{"compound": "cubic AlGa3P4", "space_group": "P-43m, No. 215", "system": "point defect C_Al, ordered alloy", "method": "DFT-HSE06", "distance from the C atom to its nearest neighbour, P (charge +1) [Å]": 1.98, "displacement of the C atom from the lattice site (charge +1) [Å]": 0.02, "distance from the C atom to its nearest neighbour, P (charge -1) [Å]": 1.83, "displacement of the C atom from the lattice site (charge -1) [Å]": 0.78}